Si: the Si(001) surface with 1 B and 1 C added, structure 0f9e2d by PBEsol -> net change in energy since the start -1.91 eV
HfO2: polar orthorhombic HfO2 with 1 Si, 1 Y and 1 H added, and 2 Hf removed, structure 9c29ad by r2SCAN meta-GGA -> net change in energy since the start -0.56 eV
GaN: GaN with 2 N added, in charge state +1, structure b17563 by r2SCAN meta-GGA -> net change in energy since the start 0.00 eV
TiN: the TiN(001) surface with 3 O added, structure 9eec5c by PBEsol -> net change in energy since the start -3.41 eV
ZrO2: monoclinic ZrO2 with 2 C and 1 Y added, and 1 Zr removed, in charge state −1, structure 0c5823 by r2SCAN meta-GGA -> net change in energy since the start -4.16 eV
MoS2: monolayer MoS2 with 2 O and 2 H added, and 2 S removed, structure a37dbb by PBEsol -> net change in energy since the start -3.02 eV
SiC: 4H-SiC with 1 O added, and 2 C and 1 Si removed, in charge state +2, structure fff254 by r2SCAN meta-GGA -> net change in energy since the start -2.83 eV
Cu: the Cu(111) surface with 1 Cl, 2 Cu and 1 S added, structure 9f0026 by PBEsol -> net change in energy since the start 0.43 eV
GaAs: GaAs with 1 B and 2 H added, and 1 Ga removed, in charge state −2, structure c2825b by PBEsol -> net change in energy since the start 0.23 eV
SiO2: α-quartz with 2 B and 3 O added, in charge state −2, structure b60a63 by r2SCAN meta-GGA -> net change in energy since the start -2.58 eV
AlN: AlN with 3 N, 1 Sc and 1 Si added, and 2 Al removed, in charge state +1, structure b63bb8 by PBEsol -> net change in energy since the start 0.71 eV